[RPBE] Ti2Mo2CN [I-4m2]: density of states N(E) averaged over approximately EF ± 0.2 eV = 0.822 states/eV per atom
[PBEsol] CaBi2 [Cmcm], (001) surface, t_film = 4.5 Å: density of states N(E) averaged over approximately EF ± 0.2 eV = 0.837 states/eV per atom
[r2SCAN] TiNbCN [R3m], (11-20) surface, t_film = 4.6 Å: density of states N(E) averaged over approximately EF ± 0.2 eV = 0.460 states/eV per atom
[PBE] PbSiGe2 [R3m]: density of states N(E) averaged over approximately EF ± 0.2 eV = 0.135 states/eV per atom